Calculated properties

[hybrid DFT (HSE06)] tetragonal Al₃Cu₂ (space group I4/mmm): formation energy = -0.1 eV/atom
[MACE-MPA-0 (machine-learned potential)] rocksalt AlP (space group Fm3̄m): volume per atom = 16 Å3/atom
[DFT (LDA)] trigonal IrBa₆O (space group P3̄1m): density of electronic states g(E) within roughly 0.2 eV on either side of the Fermi level = 0.942 states/eV per atom
[GFN1-xTB (tight binding)] Al5As4Sb (space group Imm2): volume per atom = 22 Å3/atom
[DFT (PBEsol)] hexagonal BiCuO₂ (space group P6₃/mmc): C13 = 97.60 GPa, C33 = 202.4 GPa, C44 = 7.49 GPa, median ħω of optical transitions = 4.587 eV, νH = 0.418
[DFT (r2SCAN)] AlIrNiGa (space group F-43m): density of electronic states g(E) within roughly 0.2 eV on either side of the Fermi level = 0.505 states/eV per atom, Fermi-surface average of vF = 5.765 10⁵ m/s
[TM] cubic Pd₇Si (space group Fm3̄m): theoretical VBM–CBM gap = 0.0 eV
[PBEsol+DMFT] Fe2CoMn3 (space group P2/m) (remark: not the ground state): maximum PM-phase persistent d-shell moment = 0.865 Bohr magnetons, max. instantaneous d moment = 2.204 Bohr magnetons, m*/m_band = 1.848
[optPBE-vdW] Ca2LaPt2PdCd3 (space group Amm2): formation energy = -0.8 eV/atom
[mBEEF] tetragonal La₃Si₂C₂ (space group I4/mmm): theoretical VBM–CBM gap = 0.0 eV
[DFT (LDA)] orthorhombic MoMnAs₂ (space group Pmn2₁), spins up-up-down-down: net magnetization = 0.0 μB/atom
[SevenNet-0+D3(BJ) (machine-learned potential)] triclinic C₆H₆AlIO₂ (space group P1̄), at 1 GPa: volume per atom = 11 Å3/atom
[DFT (r2SCAN)] rhombohedral GeSnO₃ (space group R3m): Voigt–Reuss–Hill shear modulus = 55.40 GPa, VRH-averaged elastic modulus E = 144.5 GPa, C11 = 245.3 GPa, C12 = 128.1 GPa, C13 = 67.54 GPa
[N12] hexagonal Ru₂SrO₆ (space group P6₃/mcm): volume per atom = 14 Å3/atom
[PBEsol+DMFT] cubic Cu₃SrGe₄O₁₂ (space group Im3̄): maximum PM-phase persistent d-shell moment = 0.866 Bohr magnetons, max. instantaneous d moment = 0.942 Bohr magnetons
[DFT (r2SCAN)] Ag2InGaSeTe3 (space group Cm), Cm order with 50% unlike pairs: energy relative to the P1 ordering with 67% unlike pairs = 29.41 meV atom⁻¹